Computed values

* Re(0001) in contact with ZrO2(111) (baddeleyite structure): r²SCAN+rVV10 (remark: this method failed a lab check: a work of adhesion's change between two substrates) work of separation 1.62 J/m², work of adhesion (at most twice the metal's surface energy) 1.62 J/m², contact angle 120 degrees
* Os(0001) on GaN(10−10) (wurtzite structure): r²SCAN+rVV10 (remark: this method failed its lab check) work of separation 2.50 J/m², work of adhesion (at most twice the metal's surface energy) 2.50 J/m², contact angle 108 degrees
* CdSe(10-10) [P63mc] grown on MoS2(0001) [R3m]: r²SCAN+rVV10 with HSE06 band edges valence offset (film less substrate) -0.41 eV, conduction offset (film less substrate) -0.37 eV
* I-42d CuGaSe2(110) on P-4m2 AlGaAs2(112) [zincblende (110)], fit 2: r²SCAN+rVV10 (remark: not checked against measurements) valence offset (film less substrate) 0.29 eV, conduction offset (film less substrate) -0.51 eV